Simulation summary

Formula & Symmetry & System & expt. & Functional & Remark & Result \\
\hline
SiSbSe$_3$ & - & neutral Se monovacancy in a sheet, cell size N$_{atoms}$ = 30 & - & LDA & doubtful & ionization energy 5.24 eV \\
Pt$_9$Cu$_2$In & P4/mmm & neutral Cu-on-Pt antisite defect (site 2 of 4), cell size N$_{atoms}$ = 24 & - & r2SCAN & - & density of states within about 0.4 eV of the Fermi level 0.779 states/eV per atom \\
PbFCl-type CeOCl & P4/nmm & (100)-oriented surface, 6.0 Å thick layer & - & LDA & - & net moment 0.33 μB/atom \\
Ba$_4$Au$_3$Zn & Pmm2 & In replacing Zn, 1 out of 4 & - & HSE06 & - & density of states within about 0.4 eV of the Fermi level 0.627 states/eV per atom \\
MgPd8 & I4/mmm & - & - & PET-OMat-S (machine-learned potential) & - & elastic constant C44 66.27 GPa; Poisson's ratio (Hill average) 0.369; longitudinal speed of sound in a polycrystal 4.383 km/s; transverse speed of sound in a polycrystal 1.996 km/s; elastic Debye temperature 269.1 K \\
CoAuSn$_4$ & P4/mmm & - & - & PBEsol & - & energy of formation -0.13 eV/atom \\
MnAuCuAl & F$\bar{4}$3m & neutral Al monovacancy, cell size N$_{atoms}$ = 32 & - & PBEsol & - & density of states within about 0.4 eV of the Fermi level 0.409 states/eV per atom; spin polarisation near the Fermi level -22.58 %; net spin moment of the cell 29.58 μB; largest spin moment on one atom 3.708 μB \\
Ba2CuTeO6 & C2/m & neutral Ba vacancy (V(Ba)) (12-fold site), 40-atom simulation cell & - & r2SCAN & - & mean outward shift of the defect site's first shell of neighbours 0.072 Å; largest shift of a host atom 0.576 Å \\
sudovikovite (PtSe$_2$) & - & Cd replacing Pt, 1 out of 9 & - & LDA & - & density of states within about 0.4 eV of the Fermi level 0.281 states/eV per atom \\
Ba4Ta2O9 & P63/m & - & - & BEEF-vdW & - & energy of formation -3.07 eV/atom \\
K$_4$OBr$_2$ & I4/mmm & (100)-oriented surface, 10.2 Å thick layer & - & PBEsol & - & ionization energy 2.74 eV \\
La$_2$Pd$_4$AuSb$_3$ & C222 & Li replacing Pd (site 2 of 3), 1 out of 12 & - & r2SCAN & - & density of states within about 0.4 eV of the Fermi level 0.389 states/eV per atom \\
FeCoNi$_4$S$_8$ & I$\bar{4}$m2 & neutral S monovacancy (next to 1 Co and 3 Ni), cell size N$_{atoms}$ = 28 & - & r2SCAN & - & density of states within about 0.4 eV of the Fermi level 0.587 states/eV per atom \\
rock-salt MgSe & Fm$\bar{3}$m & Ga replacing Mg, 1 out of 16 & undoped MgSe (zinc blende, F-43m): band gap 4.05 eV (300 K) & HSE06 & - & theoretical widest gap near the Fermi level 0.786 eV; theoretical gap between filled and empty levels 0.000 eV \\
YIrSi$_3$ & I4mm & As replacing Si (5-fold site), 1 out of 15 & - & r2SCAN & - & substitution energy 0.13 eV \\
Li3ClI2 & Imm2 & (100) surface, 6.4 Å film & - & PET-OMat-S (machine-learned potential) & - & surface energy 0.13 J/m2 \\
HfZrC2 & P-3m1 & neutral Zr interstitial, 36-atom cell, from the pure elements & - & vdW-DF-cx & doubtful: it includes the strain energy of another functional's geometry & defect formation energy 8.71 eV \\
ordered Si$_{0.5}$Ge$_{0.25}$Sn$_{0.25}$ & Ama2 & C replacing Ge, 1 out of 8 & - & r2SCAN+D3(BJ) & - & substitution energy 1.96 eV \\
La$_2$GeI$_2$ & - & Se replacing I in a sheet, 1 out of 14 & - & r2SCAN & doubtful & work function 4.99 eV \\
ordered BeS$_{0.5}$Se$_{0.5}$ & P$\bar{4}$m2 & As replacing S, x_As = 25% & - & PBEsol & doubtful & net spin moment of the cell 0.233 μB; largest spin moment on one atom 0.051 μB \\
SrMn$_2$C$_2$ & I4/mmm & (100)-oriented surface, 3.5 Å thick layer & - & optPBE-vdW & - & work function 4.19 eV \\
ScSiTe$_3$ & P$\bar{3}$1m & nanosheet, 1 monolayer & - & HSE06+D3 & - & cleavage energy 0.20 J/m2 \\
Hf2PtSe4Te2 & - & neutral Te vacancy (next to 3 Hf) in a sheet, 27-atom cell & - & PBEsol & doubtful & electron affinity 4.63 eV \\
FeAl & Imma & (001)-oriented surface, 12.3 Å thick layer & - & r2SCAN & - & net moment 1.19 μB/atom \\